Relaxed structures from a DFT study of interstitial O near the interface of Si2N2O on Si(001)

They can include metastable forms and reference structures, such as a clean host or a free molecule. Learned potentials proposed many of the starting structures, and made any amorphous part.

A periodic cell (H8N50O26Si161), relaxed in r2SCAN:
245
Lattice="11.5491 0 0 0 11.5491 0 -0.0578 0.2343 28.0609" pbc="T T T"
O 7.363 7.464 0.101
N 11.338 0.229 0.166
N 3.513 3.333 0.354
Si 9.502 3.91 0.718
Si 6.548 11.483 0.669
Si 1.397 0.331 0.883
Si 5.113 3.7 0.917
Si 5.9 7.625 0.861
Si 1.381 7.766 0.9
Si 9.712 0.097 0.982
Si 10.494 7.805 0.981
Si 2.088 4.024 1.136
Si 1.93 9.805 2.012
Si 5.833 1.811 2.097
Si 9.641 5.87 2.074
Si 5.982 9.64 2.088
Si 9.543 2.061 2.246
Si 5.601 5.708 2.183
Si 9.776 9.671 2.242
Si 1.692 2.083 2.402
Si 1.944 5.983 2.357
Si 7.663 5.816 3.44
Si 3.923 9.757 3.362
Si 3.827 1.918 3.475
Si 7.643 1.988 3.584
Si 11.498 5.777 3.586
Si 7.804 9.614 3.56
Si 0.132 9.741 3.581
Si 11.383 2.038 3.731
Si 3.845 5.931 3.686
Si 3.859 0.042 4.87
Si 3.857 3.882 4.859
Si 7.697 3.937 4.886
Si 7.703 7.704 4.908
Si 0.018 7.773 4.895
Si 3.893 7.903 4.904
Si 7.722 11.577 4.899
Si 0.011 0.057 4.976
Si 11.512 3.948 5.029
Si 5.781 0.063 6.25
Si 5.768 3.941 6.237
Si 1.961 0.069 6.28
Si 1.958 3.896 6.263
Si 9.58 3.935 6.311
Si 1.953 7.795 6.258
Si 5.788 7.806 6.297
Si 9.641 7.763 6.272
Si 9.633 11.558 6.283
Si 1.979 1.993 7.637
Si 5.804 2.017 7.598
Si 9.683 1.956 7.578
Si 1.98 5.837 7.594
Si 5.762 5.841 7.63
Si 9.647 5.853 7.647
Si 1.917 9.703 7.648
Si 5.776 9.729 7.663
Si 9.589 9.675 7.684
Si 7.774 1.959 8.893
Si 0.037 1.994 8.975
Si 3.892 2.029 9.001
Si 0.057 5.813 8.965
Si 3.849 5.827 9.017
Si 7.711 5.868 8.969
Si -0.004 9.696 9.013
Si 3.842 9.724 9.02
Si 7.662 9.736 9.065
Si 8.004 3.877 10.195
Si 0.017 7.728 10.316
Si 3.829 7.764 10.333
Si -0.008 0.099 10.358
Si 3.842 0.133 10.373
Si 7.665 0.154 10.403
Si 0.101 3.903 10.365
Si 3.779 3.916 10.42
Si 7.652 7.763 10.357
O 6.855 3.593 11.305
Si 9.621 7.737 11.628
Si 9.617 0.116 11.717
Si 1.913 0.169 11.727
Si 9.769 3.908 11.715
Si 5.717 7.727 11.712
Si 1.92 7.764 11.697
Si 5.719 0.163 11.789
Si 1.908 3.901 11.837
Si 5.439 3.862 12.044
Si 9.622 9.665 12.94
Si 9.562 5.856 13.029
Si 1.902 9.747 12.958
Si 5.698 9.691 12.979
Si 9.626 2.003 13.148
Si 1.9 5.882 13.127
Si 5.664 5.869 13.193
Si 1.857 1.992 13.281
Si 5.573 1.958 13.399
Si 7.666 9.55 14.203
Si 3.769 9.701 14.343
Si -0.008 9.831 14.279
Si 11.46 5.996 14.387
Si 7.691 1.959 14.514
Si 7.658 5.768 14.454
Si 3.787 5.827 14.577
Si 11.467 2.046 14.687
Si 3.685 1.941 14.82
Si 7.646 11.381 15.587
Si 7.593 7.746 15.721
Si 11.509 8 15.664
Si -0.021 4.195 15.848
Si 3.742 7.83 15.758
Si 7.801 3.894 15.905
Si 11.414 11.5 15.939
Si 3.752 11.402 15.962
Si 3.77 4 16.126
Si 9.543 8.224 16.909
Si 5.838 10.691 16.9
Si 1.819 7.874 17.1
Si 5.644 8.175 17.063
Si 5.88 3.672 17.233
Si 9.347 11.123 17.167
Si 9.718 4.424 17.323
Si 1.768 4.648 17.342
Si 1.785 11.093 17.279
O 9.279 1.012 18.004
N 1.659 6.307 18.039
N 1.846 9.442 18.002
N 9.086 9.593 18.054
N 6.079 2.194 18.265
H 10.058 3.352 18.282
O 5.315 7.268 18.434
O 1.451 3.507 18.501
Si 9.757 6.585 18.466
N 1.904 0.66 18.613
N 6.301 4.695 18.628
Si 6.148 0.497 18.729
N 8.246 7.156 19.091
Si 1.706 2.207 19.424
Si 5.494 5.979 19.426
Si 8.844 1.461 19.488
Si 6.636 3.265 19.508
Si 8.286 8.849 19.481
N 4.845 11.217 19.608
Si 3.301 0.345 19.709
Si 1.097 6.559 19.695
N 11.004 7.049 19.653
Si 1.628 9.457 19.705
N 7.493 0.478 19.877
H 7.903 6.675 19.918
O 6.802 9.387 19.93
N 3.358 2.056 19.953
N 8.235 3.018 19.973
N 4.096 5.139 19.995
O 0.053 9.666 20.059
O 10.117 1.171 20.447
N 2.089 7.913 20.351
N 2.508 10.631 20.61
Si 4.107 3.413 20.657
Si 10.827 8.401 20.734
Si 5.5 10.011 20.748
O 5.699 3.12 20.843
N 1.326 5.313 20.791
O 6.263 6.474 20.834
N 0.8 2.485 20.947
N 9.207 8.781 20.952
Si 2.989 5.471 21.244
N 4.718 8.588 21.433
Si 7.489 0.334 21.593
Si 10.837 2.068 21.597
Si 8.424 3.266 21.689
O 10.036 3.497 21.793
Si 1.332 3.899 21.79
Si 3.067 8.128 21.812
N 3.05 3.876 21.874
N 6.022 11.131 21.988
H 7.679 4.436 22.131
Si 5.9 7.452 22.109
O -0.033 8.191 22.194
Si 2.414 10.778 22.283
N 8.709 10.976 22.342
N 8.032 1.769 22.492
N 3.048 6.579 22.52
Si 8.672 9.293 22.492
O 3.607 11.729 22.721
N 7.153 8.482 22.755
O 1.066 11.42 22.848
N 2.586 9.258 22.991
Si 5.128 0.322 23.217
N 10.746 1.422 23.219
Si 9.131 0.715 23.413
N 5.167 2.033 23.378
H 6.047 2.53 23.412
N 0.802 4.256 23.44
N 5.378 6.383 23.464
H 6.76 8.83 23.631
Si 11.093 8.074 23.755
Si 0.809 1.085 23.891
O 7.945 6.063 23.859
N 10.531 6.496 23.94
N 9.726 9.122 23.922
N 2.199 2.121 23.959
Si 3.773 5.97 23.99
Si 3.874 2.604 24.297
N 3.494 4.311 24.439
Si 11.315 5.099 24.427
Si 6.526 5.966 24.608
Si 2.193 9.361 24.648
Si 1.889 3.674 24.67
Si 9.206 5.938 24.82
N 5.403 11.352 24.814
N 0.876 8.219 24.851
N 8.517 11.565 24.909
N 9.869 4.348 25.015
H 1.784 10.698 24.957
H 5.216 10.406 25.12
O 6.555 4.465 25.221
Si 9.203 10.034 25.287
N 3.21 6.784 25.405
O 0.568 0.716 25.454
O 3.46 9.296 25.737
O 6.434 7.11 25.773
N 0.669 5.533 25.875
Si 1.514 6.982 25.873
N 4.132 2.076 25.965
Si 5.418 0.97 26.068
N 6.863 1.953 26.144
O 8.076 9.191 26.118
O 8.916 6.68 26.238
N 9.795 1.737 26.324
N 1.636 3.24 26.337
O 10.414 10.49 26.284
Si 8.258 0.98 26.37
Si 9.763 3.431 26.445
Si 10.98 0.477 26.544
Si 6.878 3.621 26.596
Si 7.701 7.7 26.602
Si 3.558 7.941 26.646
Si 2.949 2.435 27.141
Si 0.8 4.42 27.258
N 8.372 3.88 27.366
N 1.998 7.667 27.387
O 5.452 11.652 27.457
O 5.786 4.244 27.572
H 10.036 8.175 27.629
N 10.792 3.98 27.693
O 4.722 8.02 27.729
O 2.419 1.011 27.778
N 8.149 0.286 28.004

A periodic cell (H8N50O26Si161), relaxed in r2SCAN:
245
Lattice="11.5491 0 0 0 11.5491 0 -0.0578 0.2343 28.0609" pbc="T T T"
O 7.359 7.443 0.099
N 11.324 0.223 0.168
N 3.499 3.316 0.359
Si 9.491 3.888 0.714
Si 6.536 11.467 0.669
Si 1.38 0.314 0.888
Si 5.1 3.681 0.918
Si 5.895 7.602 0.859
Si 1.367 7.736 0.901
Si 9.698 0.074 0.98
Si 10.488 7.752 0.956
Si 2.072 4.002 1.14
Si 1.892 9.777 2.021
Si 5.817 1.791 2.1
Si 9.625 5.837 2.078
Si 5.963 9.614 2.081
Si 9.526 2.043 2.244
Si 5.586 5.685 2.187
Si 9.752 9.614 2.19
Si 1.671 2.063 2.409
Si 1.924 5.956 2.368
Si 7.646 5.781 3.445
Si 3.895 9.71 3.35
Si 3.808 1.889 3.477
Si 7.805 9.56 3.524
Si 7.626 1.968 3.586
Si 11.475 5.743 3.599
Si 0.066 9.692 3.572
Si 11.358 2.023 3.738
Si 3.828 5.895 3.692
Si 3.828 11.543 4.843
Si 7.738 11.521 4.844
Si 3.834 3.848 4.87
Si 7.663 3.914 4.908
Si 7.683 7.673 4.906
Si 11.53 7.734 4.911
Si 3.866 7.864 4.913
Si 11.471 11.567 4.949
Si 11.485 3.924 5.061
Si 1.882 11.519 6.195
Si 5.802 11.5 6.151
Si 1.943 3.854 6.288
Si 5.73 3.893 6.266
Si 9.542 3.92 6.341
Si 1.922 7.738 6.27
Si 9.603 7.728 6.295
Si 5.769 7.753 6.298
Si 9.575 11.575 6.324
Si 1.864 1.864 7.537
Si 5.826 1.867 7.481
Si 1.951 5.8 7.642
Si 1.89 9.664 7.638
Si 5.771 9.687 7.646
Si 9.579 1.982 7.67
Si 5.719 5.812 7.667
Si 9.585 5.826 7.696
Si 9.576 9.66 7.678
Si 3.855 1.722 8.719
Si -0.005 1.982 8.985
Si 7.637 1.988 9.001
Si 0.011 5.799 8.99
Si 7.646 5.832 9.035
Si 3.83 9.75 8.994
Si 7.658 9.714 9.049
Si 11.529 9.684 9.015
Si 3.819 5.998 9.064
O 3.88 3.182 9.414
Si 0.006 7.725 10.328
Si -0.018 0.088 10.361
Si 3.841 0.105 10.366
Si 7.664 0.114 10.404
Si 0.013 3.896 10.396
Si 7.64 3.899 10.411
Si 7.645 7.768 10.364
Si 3.826 7.883 10.366
Si 3.822 4.256 10.623
Si 9.614 7.738 11.642
Si 9.616 0.111 11.728
Si 1.912 0.197 11.718
Si 9.611 3.89 11.748
Si 1.909 7.806 11.713
Si 5.731 7.772 11.728
Si 5.734 0.159 11.771
Si 1.86 3.972 11.892
Si 5.77 3.959 11.88
Si 5.706 9.719 13.005
Si 9.627 9.667 12.955
Si 1.901 9.787 12.969
Si 9.577 5.864 13.056
Si 9.658 1.99 13.178
Si 1.905 5.941 13.168
Si 5.775 5.888 13.177
Si 1.895 2.027 13.273
Si 5.72 2.039 13.27
Si 7.677 9.57 14.222
Si 3.775 9.725 14.348
Si -0.003 9.854 14.292
Si 11.473 6.03 14.418
Si 7.739 1.956 14.535
Si 3.855 5.834 14.536
Si 7.705 5.816 14.506
Si 3.791 2.007 14.723
Si 11.517 2.057 14.696
Si 7.668 11.392 15.61
Si 3.781 7.835 15.737
Si -0.024 8.031 15.684
Si 7.617 7.786 15.758
Si 7.828 3.906 15.915
Si 0.003 4.209 15.855
Si 3.799 11.464 15.923
Si 11.436 11.518 15.954
Si 3.812 4.025 16.1
Si 9.568 8.258 16.93
Si 5.85 10.713 16.905
Si 1.856 7.886 17.09
Si 5.658 8.199 17.075
Si 5.903 3.687 17.236
Si 9.37 11.145 17.185
Si 9.743 4.434 17.333
Si 1.8 4.659 17.333
Si 1.826 11.122 17.265
O 9.292 1.038 18.01
N 1.688 6.32 18.033
N 1.903 9.463 17.989
N 9.111 9.619 18.077
N 6.09 2.211 18.273
H 10.087 3.373 18.303
O 5.321 7.284 18.44
O 1.493 3.518 18.495
Si 9.773 6.599 18.467
N 1.928 0.672 18.613
N 6.317 4.71 18.632
Si 6.158 0.512 18.735
N 8.261 7.171 19.091
Si 1.728 2.218 19.423
Si 5.505 5.991 19.428
Si 8.853 1.476 19.497
Si 6.649 3.281 19.515
Si 8.303 8.864 19.489
N 4.859 11.225 19.611
Si 3.316 0.354 19.717
Si 1.115 6.567 19.687
N 11.021 7.056 19.652
Si 1.652 9.467 19.692
N 7.503 0.49 19.881
H 7.915 6.687 19.915
O 6.817 9.397 19.936
N 3.375 2.063 19.964
N 8.246 3.032 19.982
N 4.11 5.148 19.997
O 0.075 9.666 20.039
N 2.106 7.921 20.344
O 10.125 1.176 20.454
N 2.519 10.639 20.611
Si 4.121 3.422 20.664
Si 10.846 8.409 20.731
N 1.337 5.319 20.783
O 6.276 6.483 20.835
Si 5.511 10.018 20.752
N 0.809 2.495 20.941
O 5.713 3.135 20.852
N 9.226 8.787 20.956
Si 2.998 5.479 21.241
N 4.727 8.595 21.436
Si 7.498 0.34 21.597
Si 10.849 2.073 21.6
Si 8.435 3.272 21.699
O 10.047 3.501 21.801
Si 1.341 3.908 21.786
Si 3.075 8.134 21.812
N 3.058 3.885 21.876
N 6.03 11.138 21.992
H 7.692 4.441 22.144
Si 5.908 7.457 22.112
O -0.019 8.2 22.194
Si 2.42 10.781 22.286
N 8.717 10.979 22.342
N 8.04 1.773 22.498
N 3.051 6.585 22.518
Si 8.682 9.296 22.493
O 3.612 11.734 22.72
N 7.162 8.485 22.756
O 1.071 11.42 22.85
N 2.594 9.262 22.994
Si 5.132 0.324 23.22
N 10.753 1.424 23.222
Si 9.139 0.715 23.416
N 5.17 2.034 23.386
H 6.049 2.533 23.424
N 0.807 4.259 23.435
N 5.378 6.382 23.46
H 6.769 8.837 23.631
Si 11.097 8.071 23.752
Si 0.812 1.083 23.896
O 7.941 6.055 23.851
N 10.53 6.493 23.933
N 9.731 9.121 23.923
N 2.198 2.122 23.959
Si 3.773 5.969 23.987
Si 3.873 2.602 24.302
N 3.495 4.311 24.443
Si 11.313 5.095 24.421
Si 6.523 5.961 24.606
Si 1.889 3.675 24.671
Si 2.194 9.357 24.651
Si 9.203 5.932 24.809
N 5.399 11.345 24.814
N 0.877 8.213 24.851
N 8.516 11.557 24.908
N 9.867 4.343 25.006
H 1.781 10.693 24.96
H 5.203 10.4 25.117
O 6.548 4.46 25.221
Si 9.203 10.027 25.289
N 3.207 6.78 25.402
O 0.565 0.712 25.458
O 3.455 9.29 25.746
O 6.43 7.107 25.767
N 0.668 5.523 25.87
Si 1.512 6.973 25.872
N 4.122 2.066 25.969
Si 5.41 0.961 26.07
N 6.854 1.943 26.141
O 8.079 9.181 26.121
O 8.907 6.666 26.229
N 9.786 1.731 26.32
N 1.63 3.232 26.336
O 10.412 10.484 26.287
Si 8.25 0.973 26.368
Si 9.755 3.426 26.437
Si 10.973 0.473 26.544
Si 6.868 3.612 26.594
Si 7.697 7.69 26.6
Si 3.553 7.93 26.648
Si 2.936 2.42 27.144
Si 0.792 4.41 27.257
N 8.363 3.873 27.359
N 1.995 7.649 27.39
O 5.44 11.641 27.457
O 5.774 4.225 27.573
H 10.05 8.094 27.596
N 10.782 3.973 27.688
O 4.72 7.998 27.727
O 2.403 0.998 27.785
N 8.136 0.276 28.001

A periodic cell (H8N50O26Si161, charge +1, net moment 1 μB), relaxed in r2SCAN:
245
Lattice="11.5491 0 0 0 11.5491 0 -0.0578 0.2343 28.0609" pbc="T T T"
O 7.363 7.48 0.106
N 11.328 0.258 0.165
N 3.5 3.354 0.356
Si 9.49 3.933 0.704
Si 6.543 11.503 0.663
Si 1.38 0.356 0.887
Si 5.1 3.717 0.915
Si 5.899 7.644 0.861
Si 1.369 7.787 0.901
Si 9.701 0.128 0.97
Si 10.479 7.831 0.983
Si 2.074 4.047 1.13
Si 1.899 9.832 2.032
Si 5.814 1.831 2.106
Si 9.623 5.892 2.072
Si 5.967 9.666 2.09
Si 9.525 2.094 2.241
Si 5.591 5.728 2.187
Si 9.758 9.708 2.225
Si 1.673 2.114 2.409
Si 1.921 6.002 2.364
Si 7.65 5.838 3.443
Si 3.902 9.794 3.36
Si 3.808 1.943 3.479
Si 7.8 9.658 3.547
Si 7.629 2.018 3.581
Si 11.471 5.805 3.593
Si 0.083 9.791 3.593
Si 11.356 2.075 3.731
Si 3.829 5.955 3.683
Si 3.833 0.076 4.882
Si 7.707 0.064 4.901
Si 3.834 3.909 4.865
Si 7.674 3.963 4.898
Si 7.706 7.748 4.886
Si 11.511 7.815 4.888
Si 3.868 7.938 4.89
Si 11.508 0.111 5.002
Si 11.477 3.977 5.049
Si 5.769 0.111 6.243
Si 5.744 3.97 6.244
Si 1.902 7.867 6.213
Si 5.792 7.879 6.246
Si 1.922 0.123 6.281
Si 9.581 0.064 6.331
Si 1.933 3.929 6.266
Si 9.543 3.947 6.34
Si 9.605 7.763 6.302
Si 1.899 5.918 7.527
Si 5.768 2.046 7.619
Si 5.776 5.925 7.561
Si 1.893 9.755 7.64
Si 5.773 9.779 7.649
Si 1.92 2.035 7.66
Si 9.584 2.006 7.671
Si 9.591 5.846 7.705
Si 9.58 9.693 7.682
Si 3.821 6.178 8.807
Si -0.018 2.002 9.003
Si 3.852 2.018 8.995
Si 7.662 2.009 9.022
Si 0.031 5.802 8.985
Si 7.637 5.836 9.031
Si -0.016 9.702 9.016
Si 3.833 9.855 8.991
Si 7.661 9.732 9.051
O 3.769 5.113 10.03
Si 0.01 7.729 10.313
Si 3.829 7.953 10.286
Si -0.015 0.093 10.37
Si 7.662 0.119 10.416
Si 3.838 0.171 10.396
Si 0.014 3.887 10.41
Si 7.651 3.894 10.426
Si 7.647 7.772 10.352
Si 3.813 3.626 10.674
Si 9.619 7.717 11.63
Si 1.907 0.134 11.746
Si 1.935 7.731 11.664
Si 5.71 7.696 11.678
Si 9.618 11.645 11.736
Si 5.739 0.099 11.796
Si 9.617 3.885 11.761
Si 1.838 3.764 11.933
Si 5.792 3.755 11.901
Si 9.627 9.639 12.947
Si 5.7 9.633 12.987
Si 1.904 9.697 12.951
Si 1.939 5.828 13.094
Si 5.734 5.775 13.098
Si 9.578 5.849 13.055
Si 9.658 1.969 13.189
Si 5.762 1.92 13.348
Si 1.847 1.901 13.357
Si 7.676 9.506 14.213
Si 3.772 9.669 14.34
Si 0.003 9.802 14.288
Si 11.508 5.971 14.377
Si 3.851 5.774 14.512
Si 7.674 5.752 14.459
Si 7.77 1.889 14.588
Si 3.788 1.947 14.748
Si 11.485 1.996 14.752
Si 7.675 11.317 15.618
Si 7.597 7.714 15.74
Si 3.777 7.777 15.72
Si -0.027 7.969 15.668
Si 7.825 3.872 15.912
Si -0.002 4.176 15.852
Si 3.802 11.405 15.922
Si 11.423 11.454 15.963
Si 3.806 3.983 16.095
Si 9.557 8.181 16.923
Si 5.85 10.661 16.91
Si 1.853 7.847 17.089
Si 5.648 8.151 17.069
Si 5.896 3.655 17.234
Si 9.373 11.07 17.2
Si 9.741 4.401 17.333
Si 1.796 4.632 17.337
Si 1.824 11.083 17.268
O 9.289 0.972 18.007
N 1.687 6.291 18.034
N 1.901 9.425 17.982
N 9.104 9.544 18.071
N 6.089 2.177 18.261
H 10.09 3.311 18.269
O 5.319 7.25 18.438
O 1.487 3.492 18.492
Si 9.771 6.551 18.489
N 1.933 0.648 18.6
N 6.309 4.679 18.628
Si 6.159 0.482 18.731
N 8.26 7.118 19.113
Si 1.728 2.193 19.422
Si 5.505 5.962 19.434
Si 8.855 1.442 19.488
Si 6.647 3.247 19.507
Si 8.296 8.813 19.499
N 4.859 11.198 19.605
Si 3.318 0.331 19.712
Si 1.118 6.544 19.695
N 11.022 7.03 19.658
Si 1.651 9.441 19.69
N 7.501 0.465 19.877
H 7.92 6.635 19.939
O 6.815 9.369 19.93
N 3.374 2.04 19.959
N 8.249 3.004 19.962
N 4.11 5.122 20.003
O 0.07 9.644 20.02
N 2.105 7.9 20.345
O 10.131 1.154 20.443
N 2.515 10.619 20.603
Si 4.12 3.397 20.666
Si 10.847 8.393 20.73
O 5.713 3.101 20.844
N 1.343 5.297 20.787
O 6.27 6.462 20.84
Si 5.513 9.997 20.752
N 0.813 2.474 20.939
N 9.226 8.766 20.96
Si 3.002 5.458 21.252
N 4.726 8.578 21.433
Si 7.494 0.327 21.595
Si 10.849 2.056 21.59
Si 8.438 3.26 21.679
O 10.05 3.487 21.779
Si 1.342 3.887 21.789
Si 3.076 8.12 21.814
N 3.06 3.862 21.881
N 6.026 11.126 21.99
H 7.697 4.436 22.115
Si 5.907 7.445 22.113
O -0.012 8.21 22.193
Si 2.42 10.773 22.278
N 8.716 10.971 22.339
N 8.04 1.766 22.485
N 3.05 6.572 22.523
Si 8.682 9.288 22.495
O 3.609 11.734 22.703
N 7.157 8.485 22.75
O 1.071 11.415 22.842
N 2.6 9.257 22.991
Si 5.127 0.323 23.214
N 10.753 1.418 23.215
Si 9.139 0.713 23.407
N 5.169 2.034 23.381
H 6.05 2.53 23.417
N 0.802 4.254 23.435
N 5.378 6.389 23.471
H 6.745 8.867 23.603
Si 11.104 8.084 23.752
Si 0.814 1.08 23.888
O 7.945 6.072 23.862
N 10.536 6.506 23.929
N 9.733 9.127 23.927
N 2.2 2.119 23.96
Si 3.773 5.972 23.998
Si 3.874 2.609 24.295
N 3.491 4.314 24.443
Si 11.317 5.107 24.416
Si 6.526 5.974 24.613
Si 2.203 9.369 24.646
Si 1.887 3.673 24.666
Si 9.211 5.954 24.816
N 5.395 11.356 24.813
N 0.882 8.232 24.853
H 1.806 10.711 24.948
N 8.518 11.57 24.904
N 9.87 4.362 25.008
H 5.211 10.41 25.121
O 6.546 4.471 25.219
Si 9.204 10.04 25.289
N 3.209 6.787 25.415
O 0.568 0.715 25.453
O 3.464 9.302 25.741
O 6.434 7.112 25.784
N 0.665 5.545 25.87
Si 1.512 6.993 25.876
N 4.126 2.085 25.968
Si 5.411 0.977 26.063
N 6.856 1.961 26.137
O 8.073 9.202 26.12
O 8.922 6.696 26.237
N 9.79 1.75 26.316
N 1.626 3.247 26.336
O 10.407 10.502 26.295
Si 8.253 0.992 26.356
Si 9.758 3.445 26.437
Si 10.974 0.491 26.537
Si 6.87 3.628 26.59
Si 7.702 7.71 26.604
Si 3.556 7.948 26.651
Si 2.942 2.449 27.14
Si 0.791 4.434 27.249
N 8.365 3.894 27.357
N 1.993 7.681 27.394
O 5.444 11.667 27.458
O 5.782 4.247 27.576
H 10.025 8.195 27.629
N 10.783 3.995 27.69
O 4.718 8.033 27.737
O 2.415 1.031 27.796
N 8.14 0.31 28.001

A periodic cell (H8N50O26Si161), relaxed in r2SCAN:
245
Lattice="11.5491 0 0 0 11.5491 0 -0.0578 0.2343 28.0609" pbc="T T T"
O 7.365 7.473 0.107
N 11.349 0.227 0.164
N 3.516 3.335 0.359
Si 9.513 3.913 0.713
Si 6.552 11.484 0.673
Si 1.402 0.332 0.891
Si 5.116 3.703 0.92
Si 5.897 7.633 0.862
Si 1.403 7.769 0.907
Si 9.723 0.093 0.978
Si 10.531 7.809 0.95
Si 2.09 4.024 1.141
Si 9.665 5.891 2.041
Si 1.925 9.809 2.04
Si 5.836 1.812 2.099
Si 5.972 9.644 2.097
Si 9.562 2.06 2.233
Si 5.595 5.714 2.185
Si 9.793 9.654 2.219
Si 1.694 2.084 2.412
Si 1.948 5.981 2.366
Si 7.693 5.858 3.38
Si 3.912 9.762 3.396
Si 3.831 1.917 3.485
Si 7.828 9.587 3.523
Si 7.663 1.99 3.562
Si 11.495 5.777 3.59
Si 0.112 9.741 3.608
Si 11.384 2.04 3.743
Si 3.842 5.915 3.706
Si 7.784 3.988 4.787
Si 7.775 11.547 4.835
Si 3.857 0.059 4.902
Si 3.878 3.863 4.889
Si 7.694 7.703 4.906
Si -0.002 7.762 4.915
Si 3.874 7.89 4.922
Si -0.004 0.069 5.008
Si 11.525 3.948 5.046
Si 5.892 4 6.117
Si 5.86 11.559 6.17
Si 1.94 0.077 6.322
Si 1.958 3.873 6.303
Si 9.578 3.945 6.317
Si 9.612 7.747 6.293
Si 1.93 7.777 6.28
Si 5.774 7.795 6.307
Si 9.603 11.585 6.32
Si 6.044 2.029 7.357
Si 9.543 1.995 7.639
Si 1.934 5.818 7.622
Si 5.747 5.814 7.628
Si 1.734 1.986 7.699
Si 9.587 5.838 7.687
Si 1.893 9.693 7.663
Si 5.771 9.731 7.657
Si 9.575 9.673 7.682
O 4.588 2.23 8.037
Si 7.672 1.999 9.015
Si 11.399 2 9.03
Si 0 5.797 8.99
Si 3.818 5.787 9.017
Si 7.647 5.83 9.026
Si 3.826 9.718 9.018
Si 11.52 9.688 9.027
Si 7.656 9.714 9.055
Si 3.483 2.036 9.207
Si -0.01 7.719 10.329
Si 3.824 7.743 10.321
Si 3.781 0.089 10.429
Si 7.635 0.11 10.406
Si 7.62 3.9 10.41
Si 11.486 3.907 10.421
Si 7.634 7.758 10.362
Si 11.487 11.633 10.381
Si 3.708 3.946 10.528
Si 9.598 7.726 11.645
Si 5.708 7.721 11.711
Si 1.908 7.758 11.693
Si 9.576 11.645 11.747
Si 5.705 0.129 11.785
Si 1.854 0.152 11.766
Si 5.692 3.873 11.803
Si 9.558 3.898 11.782
Si 1.8 3.932 11.894
Si 9.597 9.646 12.964
Si 1.869 9.727 12.977
Si 5.677 9.672 12.992
Si 5.724 5.812 13.123
Si 9.542 5.864 13.076
Si 9.627 1.98 13.19
Si 1.872 5.904 13.16
Si 1.851 1.998 13.292
Si 5.696 2.009 13.271
Si 7.643 9.535 14.221
Si 3.752 9.699 14.344
Si 11.517 9.815 14.299
Si 11.448 6.008 14.423
Si 7.71 1.936 14.543
Si 3.827 5.804 14.52
Si 7.648 5.778 14.487
Si 3.764 1.988 14.722
Si 11.482 2.038 14.713
Si 7.642 11.363 15.605
Si 3.76 7.807 15.729
Si 11.496 8.002 15.698
Si 7.576 7.747 15.752
Si 7.806 3.887 15.915
Si -0.02 4.192 15.863
Si 3.779 11.443 15.917
Si 11.417 11.489 15.955
Si 3.791 4.006 16.098
Si 9.533 8.22 16.928
Si 5.828 10.695 16.907
Si 1.838 7.869 17.09
Si 5.63 8.183 17.075
Si 5.884 3.673 17.236
Si 9.349 11.116 17.179
Si 9.722 4.417 17.339
Si 1.783 4.646 17.334
Si 1.811 11.107 17.264
O 9.277 1.012 18.005
N 1.677 6.305 18.036
N 1.896 9.448 17.986
N 9.085 9.589 18.069
N 6.079 2.198 18.271
H 10.066 3.345 18.296
O 5.303 7.274 18.444
O 1.477 3.508 18.498
Si 9.756 6.578 18.48
N 1.921 0.663 18.607
N 6.303 4.699 18.63
Si 6.15 0.501 18.734
N 8.248 7.149 19.112
Si 1.72 2.208 19.424
Si 5.494 5.981 19.43
Si 8.846 1.464 19.49
Si 6.638 3.27 19.512
Si 8.29 8.846 19.493
N 4.852 11.217 19.614
Si 3.309 0.346 19.712
Si 1.107 6.556 19.69
N 11.012 7.045 19.654
Si 1.648 9.456 19.69
N 7.496 0.481 19.88
H 7.908 6.672 19.941
O 6.808 9.387 19.939
N 3.367 2.055 19.962
N 8.238 3.022 19.975
N 4.099 5.137 19.997
O 0.069 9.657 20.032
N 2.101 7.912 20.344
O 10.121 1.172 20.446
N 2.513 10.632 20.606
Si 4.112 3.414 20.664
Si 10.841 8.403 20.729
O 5.705 3.125 20.85
N 1.331 5.314 20.791
O 6.262 6.474 20.839
Si 5.506 10.013 20.755
N 0.805 2.487 20.944
N 9.222 8.786 20.955
Si 2.993 5.472 21.246
N 4.723 8.592 21.439
Si 7.494 0.336 21.597
Si 10.843 2.069 21.595
Si 8.43 3.269 21.691
O 10.043 3.498 21.791
Si 1.337 3.901 21.79
Si 3.072 8.129 21.811
N 3.053 3.877 21.878
N 6.028 11.133 21.993
H 7.688 4.44 22.135
Si 5.905 7.454 22.114
O -0.022 8.2 22.192
Si 2.417 10.778 22.28
N 8.716 10.979 22.343
N 8.038 1.772 22.494
N 3.054 6.58 22.52
Si 8.681 9.295 22.494
O 3.612 11.727 22.72
N 7.162 8.483 22.755
O 1.071 11.424 22.843
N 2.587 9.259 22.988
Si 5.131 0.323 23.221
N 10.752 1.425 23.219
Si 9.138 0.717 23.414
N 5.172 2.034 23.381
H 6.052 2.53 23.414
N 0.807 4.258 23.442
N 5.384 6.386 23.468
H 6.77 8.831 23.632
Si 11.102 8.078 23.753
Si 0.816 1.087 23.89
O 7.951 6.066 23.863
N 10.537 6.5 23.94
N 9.734 9.125 23.923
N 2.206 2.123 23.96
Si 3.779 5.972 23.991
Si 3.881 2.607 24.301
N 3.501 4.314 24.441
Si 11.322 5.104 24.428
Si 6.531 5.968 24.613
Si 2.199 9.365 24.645
Si 1.895 3.675 24.67
Si 9.213 5.943 24.823
N 5.406 11.354 24.817
N 0.883 8.222 24.853
N 8.522 11.566 24.91
N 9.876 4.353 25.014
H 1.79 10.702 24.952
H 5.216 10.409 25.123
O 6.559 4.466 25.224
Si 9.209 10.036 25.288
N 3.217 6.787 25.405
O 0.575 0.718 25.452
O 3.468 9.301 25.729
O 6.439 7.111 25.778
N 0.678 5.537 25.876
Si 1.522 6.987 25.877
N 4.138 2.078 25.969
Si 5.423 0.971 26.072
N 6.869 1.953 26.146
O 8.083 9.191 26.12
O 8.92 6.682 26.243
N 9.801 1.737 26.324
N 1.643 3.242 26.338
O 10.421 10.492 26.283
Si 8.264 0.98 26.372
Si 9.77 3.432 26.442
Si 10.988 0.479 26.543
Si 6.884 3.622 26.598
Si 7.705 7.703 26.608
Si 3.568 7.948 26.641
Si 2.954 2.436 27.146
Si 0.808 4.423 27.258
N 8.379 3.881 27.364
N 2.013 7.675 27.389
O 5.457 11.652 27.459
O 5.793 4.242 27.577
H 10.083 8.181 27.596
N 10.8 3.98 27.688
O 4.734 8.035 27.721
O 2.426 1.012 27.787
N 8.153 0.285 28.006
